First-principles data

formula	symmetry	functional	remark	formation energy referenced to the P1 phases of MgCdS<sub>2</sub> and MgCdSe<sub>2</sub> [meV/atom]
Mg2Cd2Se3S	P1	HSE06	doubtful: it includes the strain energy of another functional's geometry	2.011